Calculated properties

According to r2SCANh, NbNSe (P213) has a computed minimum direct energy gap of 2.29 eV, a ρ_calc of 6.78 g/cc and a formation energy ΔE_cp relative to the most competing phases of 114 meV atom⁻¹.
At the DFT-HSE06 level, BaIn2SiS6 (Cc) shows a computed minimum direct energy gap of 3.41 eV.